First-principles data

Q: What does r2SCAN+rVV10 give for a random alloy of MgSe0.378S0.622 (F-43m)?
A: The mean nearest neighbour distances (Mg–Se) is 2.55 Å and the mean nearest neighbour distances (Mg–S) is 2.46 Å.

Task: estimate the r2SCAN meta-GGA result for a random alloy of Gd1.25La0.75O3 (P-3m1, #164).
Answer: mean nearest neighbour distances (La–O) 2.50 Å and mean nearest neighbour distances (Gd–O) 2.43 Å

Task: estimate the r2SCAN meta-GGA result for a random alloy of ZnSiP1.781As0.219 (I-42d, #122).
Answer: mean nearest neighbour distances (Zn–As) 2.43 Å, mean nearest neighbour distances (Zn–P) 2.36 Å, mean nearest neighbour distances (Si–As) 2.34 Å and mean nearest neighbour distances (Si–P) 2.26 Å

Task: estimate the r2SCAN meta-GGA result for a random alloy of CuAl0.357B0.643Se2 (I-42d).
Answer: mean nearest neighbour distances (Al–Se) 2.37 Å and mean nearest neighbour distances (B–Se) 2.11 Å

Task: estimate the r2SCAN+rVV10 result for a random alloy of LaBi0.267Te0.733 (Fm-3m, #225).
Answer: mean nearest neighbour distances (La–Te) 3.25 Å and mean nearest neighbour distances (La–Bi) 3.26 Å

Q: What does r2SCAN meta-GGA give for a random alloy of Cu2Zn0.125Mg0.875SiS4 (Pmn21)?
A: The mean nearest neighbour distances (Zn–S) is 2.37 Å and the mean nearest neighbour distances (Mg–S) is 2.46 Å.

Task: estimate the r2SCAN meta-GGA result for a random alloy of Ho0.5Lu1.5Ge2O7 (P4_12_12, #92).
Answer: mean nearest neighbour distances (Lu–O) 2.29 Å and mean nearest neighbour distances (Ho–O) 2.31 Å

Task: estimate the r2SCAN meta-GGA result for a random alloy of Mg2Ge0.371Si0.629 (Fm-3m, #225).
Answer: mean nearest neighbour distances (Mg–Ge) 2.75 Å and mean nearest neighbour distances (Mg–Si) 2.75 Å

Q: What does r2SCAN meta-GGA give for a random alloy of Ta0.5Ti1.5GaC (P63/mmc)?
A: The mean nearest neighbour distances (Ta–C) is 2.15 Å and the mean nearest neighbour distances (Ti–C) is 2.12 Å.

Q: What does r2SCAN meta-GGA give for a random alloy of Co0.75Ga1.25O3 (C2/m, #12)?
A: The mean nearest neighbour distances (Ga–O) is 1.94 Å and the mean nearest neighbour distances (Co–O) is 1.89 Å.

Q: What does r2SCAN meta-GGA give for a random alloy of Y0.9In0.1TaO4 (P2/c)?
A: The mean nearest neighbour distances (Y–O) is 2.38 Å and the mean nearest neighbour distances (In–O) is 2.39 Å.

Q: What does r2SCAN meta-GGA give for a random alloy of Pt0.508Fe0.492 (Fm-3m, #225)?
A: The mean nearest neighbour distances (Fe–Fe) is 2.70 Å, the mean nearest neighbour distances (Fe–Pt) is 2.69 Å and the mean nearest neighbour distances (Pt–Pt) is 2.76 Å.

Q: What does r2SCAN meta-GGA give for a random alloy of RhIn0.267Al0.733 (Pm-3m, #221)?
A: The mean nearest neighbour distances (Rh–Al) is 2.62 Å and the mean nearest neighbour distances (Rh–In) is 2.69 Å.

Q: What does r2SCAN meta-GGA give for a random alloy of Ba2Ta7.5Nb7.5O32 (R-3, #148)?
A: The mean nearest neighbour distances (Ta–O) is 2.03 Å and the mean nearest neighbour distances (Nb–O) is 2.05 Å.

Q: What does r2SCAN meta-GGA give for a random alloy of Pd0.5Ni0.5Si (Pnma, #62)?
A: The mean nearest neighbour distances (Ni–Ni) is 2.77 Å, the mean nearest neighbour distances (Ni–Pd) is 2.79 Å, the mean nearest neighbour distances (Ni–Si) is 2.39 Å, the mean nearest neighbour distances (Pd–Pd) is 2.82 Å and the mean nearest neighbour distances (Pd–Si) is 2.48 Å.

Q: What does r2SCAN+rVV10 give for a random alloy of CuAl0.75In0.25Te2 (I-42d, #122)?
A: The mean nearest neighbour distances (In–Te) is 2.79 Å and the mean nearest neighbour distances (Al–Te) is 2.64 Å.